Simulation summary

| formula | theory | remark | result |
|---|---|---|---|
| CCCC_ad → 2 C2_ad on Mo(321) | harmonic transition-state theory on rev-vdW-DF2 | this method missed its lab check on barriers | decadic logarithm of the forward rate coefficient in s⁻¹ at 200 °C 10.6; decadic logarithm of the forward rate coefficient in s⁻¹ at 300 °C 11.0; decadic logarithm of the forward rate coefficient in s⁻¹ at 400 °C 11.3; log10 kb (s⁻¹ per site, unit coverages) at 300 °C 1.8 |
| the reaction Ru(cyclo[CCHCHCHCH])(C2H5)(CO)2* → Ru(C2H5)(CO)2* + cyclo[CCHCHCHCH]* on Ru(10-15) | harmonic transition-state theory on r2SCAN+rVV10//rev-vdW-DF2 | the same calculation in rev-vdW-DF2 missed its lab check on barriers | decadic logarithm of the forward rate coefficient in s⁻¹ at 200 °C 3.8; decadic logarithm of the forward rate coefficient in s⁻¹ at 300 °C 5.6; decadic logarithm of the forward rate coefficient in s⁻¹ at 400 °C 6.8; log10 kb (s⁻¹ per site, unit coverages) at 300 °C -2.4 |
| the reaction CH3CHCHCH2* → CH2CHCHCH2* + H* on Rh(111) | harmonic transition-state theory on r2SCAN+rVV10//rev-vdW-DF2 | the same calculation in rev-vdW-DF2 missed its lab check on barriers; the slab's lower magnetic state isn't used | decadic logarithm of the forward rate coefficient in s⁻¹ at 200 °C 8.4; decadic logarithm of the forward rate coefficient in s⁻¹ at 300 °C 9.1; decadic logarithm of the forward rate coefficient in s⁻¹ at 400 °C 9.6; log10 kb (s⁻¹ per site, unit coverages) at 300 °C 6.1 |
| H loss from adsorbed CH2CHCC to give CHCHCC* and H* on β-Mo2N(001) with Mo/N termination | harmonic transition-state theory on optB88-vdW//rev-vdW-DF2 | the same calculation in rev-vdW-DF2 missed its lab check on barriers; the program warned about an electronic state | decadic logarithm of the forward rate coefficient in s⁻¹ at 200 °C 7.7; decadic logarithm of the forward rate coefficient in s⁻¹ at 300 °C 8.7; decadic logarithm of the forward rate coefficient in s⁻¹ at 400 °C 9.3 |
| dissociation of adsorbed N2 into 2 adsorbed N atoms on Ir(111) | harmonic transition-state theory on RPBE//rev-vdW-DF2 | - | decadic logarithm of the forward rate coefficient in s⁻¹ at 200 °C -16.6; decadic logarithm of the forward rate coefficient in s⁻¹ at 300 °C -11.6; decadic logarithm of the forward rate coefficient in s⁻¹ at 400 °C -8.1; log10 kb (s⁻¹ per site, unit coverages) at 300 °C -7.3; log10 of the reaction probability per gas-surface collision at 300 °C -26.1 |